When unstrained NbS (WC type, P-6m2) is measured, a = 3.32, c = 3.23 Å (S-poor, in equilibrium with Nb, X-ray powder diffraction). r2SCAN meta-GGA gives hexagonal NbS (P-6m2) (+2% biaxial strain in the (10-10) plane) a length of lattice vector c of 3.381 angstrom, a theoretical density of 6.479 g cm⁻³, a mean nearest-neighbour (NN) spacing of 2.539 angstrom, a shortest bond length from S to its first coordination sphere of 2.539 angstrom, a largest S–ligand distance in the first coordination shell of 2.557 angstrom and a strain along the (10-10) plane normal of -1.531 %.